Calculated properties

thermal ALD of Ni on Ni(111) from Ni(Me-amd)2, then N2O, doses: 10 Pa for 2 s then 100 Pa for 10 s, with 5 s purges, Me-amd: N,N'-dimethylacetamidinate by a mean-field microkinetic model on RPBE//rev-vdW-DF2 (worse than guessing on published processes) (remark: this model missed its lab check; the model has no sink for the precursor's carbon, so any that stays limits growth; no growth of Ni; that may be false, as this functional puts deposition too far uphill) -> net Ni growth per cycle at 100 °C 0.00 atoms/nm², net Ni growth per cycle at 200 °C 0.00 atoms/nm², net Ni growth per cycle at 300 °C 0.00 atoms/nm², net Ni growth per cycle at 400 °C 0.00 atoms/nm²